Calculated properties

r²SCAN+rVV10 gives orthorhombic AgRbCl2 (Cmcm) a minimum silver–chlorine bond distance d_min of 2.54 angstrom and a minimum rubidium–chlorine bond distance d_min of 3.28 angstrom.